First-principles data

According to DFT-r2SCAN, Al₆LaSc (space group P6̄m2) has a plasma energy ħω_p of 3.82 eV, a Fermi velocity v_F (rms) of 5.27 ×10⁵ m/s, a ρλ of 19.3 ×10⁻¹⁶ Ω m², a min. plasma freq. of 3.11 eV, a largest principal value of ω_p of 4.95 eV and a product of resistivity and electron mean free path along the most favourable axis of 11.8 ×10⁻¹⁶ Ω m².

According to DFT-r2SCAN, Na₅O₆W (space group C2/m) has a plasma energy ħω_p of 0.34 eV, a Fermi velocity v_F (rms) of 0.45 ×10⁵ m/s, a ρλ of 217 ×10⁻¹⁶ Ω m², a min. plasma freq. of 0.22 eV, a largest principal value of ω_p of 0.45 eV and a product of resistivity and electron mean free path along the most favourable axis of 131 ×10⁻¹⁶ Ω m².

According to DFT-r2SCAN, BCo₂Fe₂La (space group Cmm2) has a plasma energy ħω_p of 1.48 eV, a Fermi velocity v_F (rms) of 1.49 ×10⁵ m/s, a ρλ of 40.9 ×10⁻¹⁶ Ω m², a min. plasma freq. of 1.03 eV, a largest principal value of ω_p of 1.75 eV and a product of resistivity and electron mean free path along the most favourable axis of 31.9 ×10⁻¹⁶ Ω m².

According to DFT-r2SCAN, OTi₁₂Zr₆ (space group R3̄m) has a plasma energy ħω_p of 2.47 eV, a Fermi velocity v_F (rms) of 2.25 ×10⁵ m/s, a ρλ of 19.2 ×10⁻¹⁶ Ω m², a min. plasma freq. of 2.32 eV, a largest principal value of ω_p of 2.74 eV and a product of resistivity and electron mean free path along the most favourable axis of 15.0 ×10⁻¹⁶ Ω m².

At the DFT-r2SCAN level, Pd₂SeTe₂ (space group P2₁/m) shows a plasma energy ħω_p of 3.95 eV, a Fermi velocity v_F (rms) of 5.50 ×10⁵ m/s, a ρλ of 18.2 ×10⁻¹⁶ Ω m², a min. plasma freq. of 3.49 eV, a largest principal value of ω_p of 4.36 eV and a product of resistivity and electron mean free path along the most favourable axis of 14.9 ×10⁻¹⁶ Ω m².

According to DFT-r2SCAN, Ni₂SiZn (space group Fm3̄m) has a plasma energy ħω_p of 7.39 eV, a Fermi velocity v_F (rms) of 7.57 ×10⁵ m/s and a ρλ of 6.90 ×10⁻¹⁶ Ω m².

At the DFT-r2SCAN level, LaNi₃Si₂ (space group P6₃/mmc) shows a plasma energy ħω_p of 4.63 eV, a Fermi velocity v_F (rms) of 4.61 ×10⁵ m/s, a ρλ of 11.4 ×10⁻¹⁶ Ω m², a min. plasma freq. of 3.30 eV, a largest principal value of ω_p of 5.17 eV and a product of resistivity and electron mean free path along the most favourable axis of 9.54 ×10⁻¹⁶ Ω m².

According to DFT-r2SCAN, ZrTi2Ni3PdAs4 (space group Pm) has a plasma energy ħω_p of 1.22 eV, a Fermi velocity v_F (rms) of 2.32 ×10⁵ m/s, a ρλ of 82.8 ×10⁻¹⁶ Ω m², a min. plasma freq. of 1.06 eV, a largest principal value of ω_p of 1.39 eV and a product of resistivity and electron mean free path along the most favourable axis of 64.5 ×10⁻¹⁶ Ω m².

At the DFT-r2SCAN level, Ag₂GaSSe₂ (space group Cc) shows a plasma energy ħω_p of 2.06 eV, a Fermi velocity v_F (rms) of 2.45 ×10⁵ m/s, a ρλ of 32.3 ×10⁻¹⁶ Ω m², a min. plasma freq. of 1.76 eV, a largest principal value of ω_p of 2.37 eV and a product of resistivity and electron mean free path along the most favourable axis of 23.4 ×10⁻¹⁶ Ω m².

At the DFT-r2SCAN level, Mn₄MoTi₃ (space group P4/mmm) shows a plasma energy ħω_p of 3.97 eV, a Fermi velocity v_F (rms) of 4.09 ×10⁵ m/s, a ρλ of 13.7 ×10⁻¹⁶ Ω m², a min. plasma freq. of 2.32 eV, a largest principal value of ω_p of 4.58 eV and a product of resistivity and electron mean free path along the most favourable axis of 10.1 ×10⁻¹⁶ Ω m².

At the DFT-r2SCAN level, CoNi5Ga2 (space group Pbam) shows a plasma energy ħω_p of 3.41 eV, a Fermi velocity v_F (rms) of 2.96 ×10⁵ m/s, a ρλ of 15.1 ×10⁻¹⁶ Ω m², a min. plasma freq. of 3.21 eV, a largest principal value of ω_p of 3.54 eV and a product of resistivity and electron mean free path along the most favourable axis of 13.2 ×10⁻¹⁶ Ω m².

According to DFT-r2SCAN, MgSe₅Y₄ (space group I4/m) has a plasma energy ħω_p of 3.79 eV, a Fermi velocity v_F (rms) of 5.65 ×10⁵ m/s, a ρλ of 21.3 ×10⁻¹⁶ Ω m², a min. plasma freq. of 3.22 eV, a largest principal value of ω_p of 4.74 eV and a product of resistivity and electron mean free path along the most favourable axis of 14.8 ×10⁻¹⁶ Ω m².

According to DFT-r2SCAN, Ni₃P₄Y₂ (space group P4̄m2) has a plasma energy ħω_p of 3.42 eV, a Fermi velocity v_F (rms) of 4.57 ×10⁵ m/s, a ρλ of 20.5 ×10⁻¹⁶ Ω m², a min. plasma freq. of 2.63 eV, a largest principal value of ω_p of 3.76 eV and a product of resistivity and electron mean free path along the most favourable axis of 17.7 ×10⁻¹⁶ Ω m².

At the DFT-r2SCAN level, La2Ni3ZnGa4 (space group P-4m2) shows a plasma energy ħω_p of 4.14 eV, a Fermi velocity v_F (rms) of 3.89 ×10⁵ m/s, a ρλ of 12.0 ×10⁻¹⁶ Ω m², a min. plasma freq. of 3.01 eV, a largest principal value of ω_p of 4.61 eV and a product of resistivity and electron mean free path along the most favourable axis of 9.77 ×10⁻¹⁶ Ω m².

At the DFT-r2SCAN level, Cr₈GaTa₃ (space group P3m1) shows a plasma energy ħω_p of 2.79 eV, a Fermi velocity v_F (rms) of 2.81 ×10⁵ m/s, a ρλ of 19.4 ×10⁻¹⁶ Ω m², a min. plasma freq. of 2.26 eV, a largest principal value of ω_p of 3.02 eV and a product of resistivity and electron mean free path along the most favourable axis of 17.7 ×10⁻¹⁶ Ω m².

At the DFT-r2SCAN level, GdIn₃Pd₃Y₂ (space group Amm2) shows a plasma energy ħω_p of 3.62 eV, a Fermi velocity v_F (rms) of 4.03 ×10⁵ m/s, a ρλ of 17.7 ×10⁻¹⁶ Ω m², a min. plasma freq. of 2.87 eV, a largest principal value of ω_p of 4.73 eV and a product of resistivity and electron mean free path along the most favourable axis of 10.9 ×10⁻¹⁶ Ω m².

According to DFT-r2SCAN, BiO₁₂Tl₂W₃ (space group R3̄m) has a plasma energy ħω_p of 0.75 eV, a Fermi velocity v_F (rms) of 1.40 ×10⁵ m/s, a ρλ of 135 ×10⁻¹⁶ Ω m², a min. plasma freq. of 0.64 eV, a largest principal value of ω_p of 0.80 eV and a product of resistivity and electron mean free path along the most favourable axis of 121 ×10⁻¹⁶ Ω m².

According to DFT-r2SCAN, Mg3Au4Al7 (space group C2/m) has a plasma energy ħω_p of 5.52 eV, a Fermi velocity v_F (rms) of 8.78 ×10⁵ m/s, a ρλ of 15.1 ×10⁻¹⁶ Ω m², a min. plasma freq. of 4.73 eV, a largest principal value of ω_p of 6.39 eV and a product of resistivity and electron mean free path along the most favourable axis of 12.0 ×10⁻¹⁶ Ω m².

At the DFT-r2SCAN level, CdHg₂La (space group Fm3̄m) shows a plasma energy ħω_p of 5.99 eV, a Fermi velocity v_F (rms) of 9.51 ×10⁵ m/s and a ρλ of 13.4 ×10⁻¹⁶ Ω m².

According to DFT-r2SCAN, Pt₄Zr (space group Imma) has a plasma energy ħω_p of 3.56 eV, a Fermi velocity v_F (rms) of 3.78 ×10⁵ m/s, a ρλ of 16.0 ×10⁻¹⁶ Ω m², a min. plasma freq. of 2.70 eV, a largest principal value of ω_p of 3.96 eV and a product of resistivity and electron mean free path along the most favourable axis of 13.1 ×10⁻¹⁶ Ω m².

At the DFT-r2SCAN level, CuMg₄Pd₂ (space group R3̄m) shows a plasma energy ħω_p of 6.28 eV, a Fermi velocity v_F (rms) of 8.53 ×10⁵ m/s, a ρλ of 11.0 ×10⁻¹⁶ Ω m², a min. plasma freq. of 5.93 eV, a largest principal value of ω_p of 6.44 eV and a product of resistivity and electron mean free path along the most favourable axis of 10.7 ×10⁻¹⁶ Ω m².

At the DFT-r2SCAN level, LiMg₃Rh₂ (space group P3̄m1) shows a plasma energy ħω_p of 4.26 eV, a Fermi velocity v_F (rms) of 5.73 ×10⁵ m/s, a ρλ of 16.5 ×10⁻¹⁶ Ω m², a min. plasma freq. of 4.02 eV, a largest principal value of ω_p of 4.37 eV and a product of resistivity and electron mean free path along the most favourable axis of 16.0 ×10⁻¹⁶ Ω m².

According to r²SCAN+rVV10, GaGeSb (space group R3̄m) has a plasma energy ħω_p of 1.10 eV, a Fermi velocity v_F (rms) of 4.55 ×10⁵ m/s, a ρλ of 209 ×10⁻¹⁶ Ω m², a min. plasma freq. of 0.55 eV, a largest principal value of ω_p of 1.29 eV and a product of resistivity and electron mean free path along the most favourable axis of 162 ×10⁻¹⁶ Ω m².

At the DFT-r2SCAN level, Ca3YGa4 (space group P4/mmm) shows a plasma energy ħω_p of 5.24 eV, a Fermi velocity v_F (rms) of 7.21 ×10⁵ m/s, a ρλ of 14.1 ×10⁻¹⁶ Ω m², a min. plasma freq. of 5.16 eV, a largest principal value of ω_p of 5.28 eV and a product of resistivity and electron mean free path along the most favourable axis of 14.0 ×10⁻¹⁶ Ω m².

According to DFT-r2SCAN, Au₆Ba₂BiGa (space group C2/m) has a plasma energy ħω_p of 3.63 eV, a Fermi velocity v_F (rms) of 5.54 ×10⁵ m/s, a ρλ of 23.1 ×10⁻¹⁶ Ω m², a min. plasma freq. of 2.30 eV, a largest principal value of ω_p of 4.69 eV and a product of resistivity and electron mean free path along the most favourable axis of 15.0 ×10⁻¹⁶ Ω m².

At the DFT-r2SCAN level, AgInY₂ (space group Fm3̄m) shows a plasma energy ħω_p of 2.91 eV, a Fermi velocity v_F (rms) of 3.65 ×10⁵ m/s and a ρλ of 22.0 ×10⁻¹⁶ Ω m².

At the DFT-r2SCAN level, CaMg₂Zn₆ (space group P6/mmm) shows a plasma energy ħω_p of 6.13 eV, a Fermi velocity v_F (rms) of 8.80 ×10⁵ m/s, a ρλ of 12.4 ×10⁻¹⁶ Ω m², a min. plasma freq. of 5.71 eV, a largest principal value of ω_p of 6.91 eV and a product of resistivity and electron mean free path along the most favourable axis of 10.5 ×10⁻¹⁶ Ω m².

At the DFT-r2SCAN level, Hf₃Ru₂Tc (space group P4/mmm) shows a plasma energy ħω_p of 5.31 eV, a Fermi velocity v_F (rms) of 7.65 ×10⁵ m/s, a ρλ of 14.0 ×10⁻¹⁶ Ω m², a min. plasma freq. of 4.96 eV, a largest principal value of ω_p of 5.47 eV and a product of resistivity and electron mean free path along the most favourable axis of 12.8 ×10⁻¹⁶ Ω m².

According to DFT-r2SCAN, Mo₁₄NbV (space group Cmmm) has a plasma energy ħω_p of 7.51 eV, a Fermi velocity v_F (rms) of 8.24 ×10⁵ m/s, a ρλ of 7.63 ×10⁻¹⁶ Ω m², a min. plasma freq. of 7.07 eV, a largest principal value of ω_p of 7.73 eV and a product of resistivity and electron mean free path along the most favourable axis of 7.27 ×10⁻¹⁶ Ω m².

According to DFT-r2SCAN, Cu₂Pd₂Sc (space group C2/m) has a plasma energy ħω_p of 5.04 eV, a Fermi velocity v_F (rms) of 5.54 ×10⁵ m/s, a ρλ of 11.1 ×10⁻¹⁶ Ω m², a min. plasma freq. of 4.69 eV, a largest principal value of ω_p of 5.26 eV and a product of resistivity and electron mean free path along the most favourable axis of 9.88 ×10⁻¹⁶ Ω m².

At the DFT-r2SCAN level, O₆Pb₂PtSr (space group P2₁/c) shows a plasma energy ħω_p of 1.48 eV, a Fermi velocity v_F (rms) of 2.45 ×10⁵ m/s, a ρλ of 58.6 ×10⁻¹⁶ Ω m², a min. plasma freq. of 0.93 eV, a largest principal value of ω_p of 1.74 eV and a product of resistivity and electron mean free path along the most favourable axis of 41.4 ×10⁻¹⁶ Ω m².

At the DFT-r2SCAN level, CrV₂Zn (space group P4/mmm) shows a plasma energy ħω_p of 2.17 eV, a Fermi velocity v_F (rms) of 3.18 ×10⁵ m/s, a ρλ of 36.2 ×10⁻¹⁶ Ω m², a min. plasma freq. of 1.79 eV, a largest principal value of ω_p of 2.34 eV and a product of resistivity and electron mean free path along the most favourable axis of 31.0 ×10⁻¹⁶ Ω m².